Formula, Space group, System, experiment, Method, Remark, Result
CsAlAsH, P3m1, +1.6% biaxial strain in the (0001) plane, -, r²SCAN, -, CBM effective mass 0.19 m_0
BiLi, "P63/mmc, hexagonal", -, -, r²SCAN, -, mean magnitude of the group velocity on the Fermi surface 6.458 10⁵ m/s; total-energy difference E − E_P4/mmm 197.2 meV per atom
D019 SnTi3, -, "ε_[0001] = +0.75%, uniaxial", -, r²SCAN, -, elastic strain energy 0.425 meV per atom; uniaxial stress σ (positive in tension) 1.468 GPa
Ti2N2Se, "P-3m1, trigonal", -, -, TM, -, ΔEf -1.4 eV atom⁻¹
C9H9ClO3, P21, at 1 GPa, -, MS0, doubtful, CBM effective mass 6.27 m_0
NiAlNa2O4, "P2/m, monoclinic", pressure: 6 GPa, -, r2SCAN0, not the ground state, maximum local spin moment 0.999 μB
zirconium disulfide, "Fd-3m, cubic", -, -, GFN1-xTB (tight binding), -, V/N 25 Å³/atom
ZnO2, Fm-3m, -, -, PBEsol, -, V/N 10 Å³/atom
TiV3SSe7, Pm, -, -, rev-vdW-DF2, -, ΔEf -0.8 eV atom⁻¹
NiSnBiSb, Pm, -, -, HSE06, -, D(E) averaged from about 0.2 eV below to about 0.2 eV above EF 0.367 states/eV per atom
C18H15NO2, "P21, monoclinic", pressure: 1.5 GPa, -, HSE06+D3, -, CBM effective mass 1.94 m_0
Cr3NbCN3, "P3m1, trigonal", -, -, r²SCAN, -, ΔEf -0.4 eV atom⁻¹
Sn3MgC4N8, "R-3m, rhombohedral", -, -, LDA, doubtful: it includes the strain energy of another functional's geometry, ΔEf -0.1 eV atom⁻¹
bismuth phosphate, "I41/a, tetragonal", -, -, r²SCAN, -, CBM effective mass 0.64 m_0
AlCsS2, "C2/c, monoclinic", -, -, PBEsol+D3(BJ), -, CBM effective mass 0.31 m_0
NiGaInScO6, "R3, rhombohedral", -, -, HSE06, -, maximum local spin moment 1.199 μB
Mg3HgZn4Se8, P3m1, -3% biaxial strain in the (0001) plane, -, HSE06, -, calculated direct band gap 1.454 eV; elastic strain energy 15.41 meV per atom; average in-plane stress (tensile positive) -3.282 GPa
NaCl-type cadmium sulfide, -, -4.5% biaxial (110) strain at constant perpendicular cell length, "unstrained CdS (wurtzite, P63mc): band gap = 2.45 eV (direct)", HLE17, -, calculated band gap 1.1 eV
RhAuSe2, "P63/mmc, hexagonal", "+6.75% shear, axes [0001] and [11-20]", -, PET-OMAD-S (machine-learned potential), -, elastic strain energy 4.865 meV per atom; τ 1.031 GPa
thortveitite-type scandium disilicate, -, -, -, AM05, -, calculated band gap 4.4 eV
Ga3FeMn2, "P4/mmm, tetragonal", -, -, r²SCAN, -, magnetic moment per atom 0.4 μB/atom
chalcopyrite CdSnP2, I-42d, -, "band gap = 1.17 eV (chalcopyrite, 298 K, direct)", HSE06, -, calculated direct band gap 1.209 eV; directionally averaged hole effective mass (harmonic mean) 0.188 m_0
Si2Ge3, R3m, at 3 GPa, -, PBEsol, -, V/N 21 Å³/atom
Mn2SrO8, "P-3m1, trigonal", -, -, HSE06+D3(BJ), -, CBM effective mass 1.64 m_0
InAgAuNi, "F-43m, cubic", -, -, PBEsol, -, D(E) averaged from about 0.2 eV below to about 0.2 eV above EF 0.433 states/eV per atom; mean magnitude of the group velocity on the Fermi surface 8.419 10⁵ m/s
cerium(III) oxide, "P-3m1, trigonal", -3% equibiaxial strain in (11-20), -, HSE06, -, maximum local spin moment 0.972 μB
In2B2As3Sb, "Fmm2, orthorhombic", pressure: 2 GPa, -, HSE06, -, calculated band gap 0.0 eV
GaAl4PAs4, R3m, +1.12% shear strain between [1-100] and [11-20], -, HSE06, -, calculated band gap 1.9 eV
CB4Cl6O, "R3m, rhombohedral", "+1.5% shear, axes [11-20] and [0001]", -, CAM-B3LYP, -, calculated direct band gap 8.616 eV
ordered ZnS0.5Se0.5, "Cm, monoclinic", "ε_[100] = -1%, uniaxial", -, PBEsol, -, CBM effective mass 0.13 m_0
CoInS2, "R-3m, rhombohedral", -, -, PBEsol, -, ΔEf -0.4 eV atom⁻¹
CrCaH6, "R-3, rhombohedral", -, -, r²SCAN, doubtful: two programs disagree under PBEsol, ρ_calc 2.400 g/cm^3; a-axis length 5.240 Å